Calculated properties

Crystal	Symmetry	Theory	Result
LaRhAl6	P4/mmm	r²SCAN	position of the reflectivity dip 480 nm; R at the reflectance dip 53 %
La12Cu10O31	C2	r²SCAN	DOS(EF) 0.12 per eV per atom